one-shot HSE06 on r2SCAN+rVV10 orbitals and geometries predicts that an unsupported (101) nanosheet comprising 8 cationic layers of orthorhombic Pca21-Hf₀.₅Zr₀.₅O₂ (polar axis c, Hf and Zr in alternate planes, with 3 × (O replaced by 2 F) on each face per 37 Å² cell) (remark: not checked against measurements; the bare film is only metastable; it may have no barrier to the lower form; only metastable) has a change in ionisation energy from the bare film (from the bulk band edge, mean of both faces) of 2.91 eV.